HSE06 hybrid DFT predicts that HgPbSnTe$_3$ (space group #44) has a DOS near E$_F$ (about ±0.2 eV) of 0.263 states/eV per atom.
r2SCAN meta-GGA predicts that Al$_2$Au$_5$Ca$_2$ (space group #123) (remark: doubtful) has a DOS near E$_F$ (about ±0.2 eV) of 0.394 states/eV per atom.
DD-RSH-CAM predicts that Li4HfS4 (space group I-42m) has a calculated smallest valence-to-conduction band gap at the same k-point of 5.488 eV.
MS-B86bl predicts that Al$_5$Rh$_4$Ti (space group #123) has a DOS near E$_F$ (about ±0.2 eV) of 0.330 states/eV per atom.
PET-MAD-S 1.6 (machine-learned potential) gives AlAsPSc (space group #109) an E$_{form}$ of -0.90 eV per atom.
BLYP gives Co$_3$Pt$_2$ (space group #164) an E$_{form}$ of 0.28 eV per atom.
HSE06 hybrid DFT predicts that CdPb$_4$Se$_5$ (space group #139) (under biaxial strain of +1% in the (110) plane) has a unit-cell edge length a of 4.351 Å, a lattice parameter c of 30.54 Å, a ρ of 7.674 g/cc, an average distance from each atom to its closest neighbor of 2.878 Å, a shortest Se–X distance (X in the first shell) of 2.755 Å and a d$_{max}$ from Se to its first coordination shell of 3.380 Å.
DFT (PBEsol) gives CrPt (space group #123) (uniaxial strain ∥ [001]: -3%, transverse dimensions constant) a magnetic moment per atom of 0.00 μ_B/atom.
rVV10 gives C2H8IN (space group C2/m) (at 1.5 GPa) (remark: doubtful) a hole conductivity effective mass (directional harmonic mean) of 3.292 m_e.
TASK predicts that Ba$_2$FeO$_6$Ru (space group #225) has a calculated E$_g$ of 0.00 eV.
HSE06+BSE predicts that orthorhombic mercury oxide (ε_[010] = -1.6%, uniaxial) has a median optical transition energy E$_{med}$ of 5.462 eV.
GW (G₀W₀@HSE06) predicts that 1T-hafnium(IV) sulfide (space group #164) has a calculated E$_g$ of 2.30 eV. Experimentally, it has a band gap of 1.9 eV.
HSE06 hybrid DFT gives scandium orthotantalate (space group #18) an energy per atom referenced to the P2/c atomic arrangement of 43.42 meV/atom.
HSE06+D3 gives CH$_7$N$_7$O$_4$ (space group #7) (at p = 4.5 GPa) a calculated smallest valence-to-conduction band gap at the same k-point of 3.305 eV.
vdW-DF2 gives PdRu$_6$Sn$_4$ (space group #156) (at p = 9 GPa) a magnetic moment per atom of 0.20 μ_B/atom.
r2SCAN0 predicts that C$_{12}$H$_6$N$_2$O$_2$S$_2$ (space group #14) has a calculated smallest valence-to-conduction band gap at the same k-point of 2.414 eV.
HSE06@PBE predicts that HfS$_8$Sn$_2$Zr (space group #12) (under biaxial strain of -1.2% in the (001) plane) has a calculated E$_g$ of 1.16 eV.
r2SCAN meta-GGA gives InNi$_3$S$_2$Sn (space group #166) (under biaxial strain of -1.5% in the (0001) plane) a calculated E$_g$ of 0.00 eV.
HSE06 hybrid DFT gives Mg$_2$PbTe$_4$Zn (space group #6) an average nearest-neighbor distance at the 4-coordinate Pb site of 3.081 Å.
r2SCAN meta-GGA predicts that Hf$_2$O$_7$Ti$_2$ (space group #12) (in the Lu$_2$Hf$_2$O$_7$ lattice) has an average distance from each atom to its closest neighbor of 2.012 Å and an average nearest-neighbor distance at the 6-coordinate Ti site of 2.211 Å.
r2SCAN meta-GGA gives Nb6NiGa (space group Pm-3) an E$_{form}$ of -0.14 eV per atom.
HSE06 hybrid DFT predicts that Ag$_3$AuK$_4$S$_8$Zr$_2$ (space group #5) (uniaxial strain ∥ [001]: +1.6%, transverse dimensions constant) has a calculated smallest valence-to-conduction band gap at the same k-point of 2.587 eV.
HSE06 hybrid DFT gives Cu$_2$SnTe$_3$ (space group #44) (under biaxial strain of +0.5% in the (010) plane) a total energy per atom referenced to zero strain of 0.436 meV/atom and an average in-plane stress (tensile positive) of 0.473 GPa.
WC gives BCo$_6$GeSi (space group #174) (NM calculation) (remark: doubtful: it includes the strain energy of another functional's geometry) a ΔE vs. the FM-initialized calculation of 32.64 meV per Co atom.